Calculated properties

- Pb<sub>4</sub>Sn<sub>4</sub>S<sub>4</sub>Te<sub>3</sub>Se (Cm): LDA (remark: doubtful: it includes the strain energy of another functional's geometry) formation energy -0.43 eV per atom
- strontium magnesium germanide SrMgGe<sub>3</sub> (Cmcm), (001) face, 8.1 Å slab: GGA-PBEsol (remark: doubtful) work function 3.92 eV
- Mg-Y-Zn-Al compound Mg<sub>3</sub>Y<sub>3</sub>Zn<sub>2</sub>Al, (10-10)-oriented slab, ≈13-Å-thick layer with the outermost Y substituted by Gd, indices in the ordered crystal's lattice basis: GGA-PBEsol mean distance to the nearest neighbour 2.865 Å, height between the outermost atoms 14.67 Å, distance from a replaced site to the nearest atom of the rest of the film 2.940 Å
- cesium rubidium palladium selenide CsRb<sub>3</sub>Pd<sub>2</sub>Se<sub>4</sub> (Cm): vdW-DF-cx (remark: doubtful: it includes the strain energy of another functional's geometry) formation energy -0.90 eV per atom